DFT results

Crystal; Case; Method; Remark; Result
a-SiO₂ slab with 4.1 surface OH per nm²; "reaction O-H* + Ru(acac)3 → O-Ru(acac)2* + Hacac (Ru(acac)3 = tris(acetylacetonato)ruthenium) at a full inhibitor layer of acetic acid (bound by AcOH + OH* → C2H3O2* + H2O; 3.4 per nm²), less one molecule per cell,, cell footprint 1.45 nm²"; r2SCAN+rVV10; "not checked against measurements; one patch of a glass that a learned potential made; the slab has a lower form"; "ΔEr for forming the adsorbed products from the non-interacting reactants -0.35 eV; reaction energy from the separated reactants to the separated products 0.14 eV"
W(CH)* → W* + CH* on the W(110) surface; -; RPBE//rev-vdW-DF2; this method puts whole depositions too far uphill; ΔE_rxn (species adsorbed separately) -0.43 eV